DFT results

When the (112) face of tetragonal Ho3PON4 (I4/mcm, no. 140) (terminated by half a plane of P2O2 over N, from the bulk band edges) is calculated with r2SCAN (remark: 4f levels left out), the electron affinity is 2.36 eV. When the (001) face of triclinic Cs2Li2GeO4 (P-1, no. 2) (terminated by Cs over O, from the bulk band edges) is calculated with r2SCAN, the electron affinity is -1.23 eV. We ran HSE06 on the (001) face of matlockite-type GdOCl (terminated by Cl over Gd, from the bulk band edges) and found that its electron affinity is 2.13 eV. When the (10-11) surface of Sr3(AsO4)2 (R-3m) (ending in half a plane of Sr over Sr and O, from the bulk band edges) is calculated with HSE06, the electron affinity is -0.09 eV. We ran HSE06 on the (100) face of orthorhombic CrCl2 (Pnnm, no. 58) (terminated by Cl over Cr, from the bulk band edges) and found that its electron affinity is 3.71 eV. When the (21-34) surface of BaSrTeSe (R3m) (ending in BaSrTeSe over BaSrTeSe, from the bulk band edges) is calculated with r²SCAN+rVV10, the electron affinity is 2.50 eV. When the (011) face of monoclinic SrCrP2O7 (P21/c, no. 14) (terminated by Sr over half a plane of O, Cr and O, from the bulk band edges) is calculated with HSE06, the electron affinity is 0.04 eV. We ran r2SCAN on the (11-20) face of hexagonal Ba(BF4)(PF6) (P-62m, no. 189) (terminated by 4 F over 2 F, FP2 and 2 F, from the bulk band edges) and found that its electron affinity is 2.21 eV. We ran HSE06 on the (102) face of triclinic InGeTaS5 (P-1, no. 2) (terminated by GeS2 over S, from the bulk band edges) and found that its electron affinity is 5.48 eV. We ran r²SCAN+rVV10 on the (010) face of triclinic C10H15CaNO9P2 (P-1, no. 2) (terminated by H over O, 3 H, H2O2, H, C2H and CaC4HO4, from the bulk band edges) and found that its electron affinity is 3.22 eV. We ran r2SCAN on the (110) face of luzonite-type InGa3N4 (terminated by InGaN2 over N, from the bulk band edges) and found that its electron affinity is 4.12 eV. We ran HSE06 on the (021) surface of LaCoB3O7 (Cmme) (ending in O over 2 Co, from the bulk band edges) and found that its electron affinity is 2.14 eV. When the (21-34) surface of Bi3ScS6 (R-3) (ending in Bi2S3 over S, from the bulk band edges) is calculated with HSE06, the electron affinity is 3.56 eV. When the (101) face of tetragonal Nb2RuPtSn2 (I-42d, no. 122) (terminated by half a plane of Pt over NbSn and Ru, from the bulk band edges) is calculated with r2SCAN, the electron affinity is 3.94 eV. When the (10-10) face of hexagonal Cs3Nb2Br9 (P63/mmc, no. 194) (terminated by Br over half a plane of Cs and 4 Br, from the bulk band edges) is calculated with r²SCAN+rVV10, the electron affinity is 3.66 eV. We ran HSE06 on the (10-10) face of trigonal GeSi3O8 (P3221, no. 154) (terminated by half a plane of Si over 2 O, from the bulk band edges) and found that its electron affinity is 2.18 eV.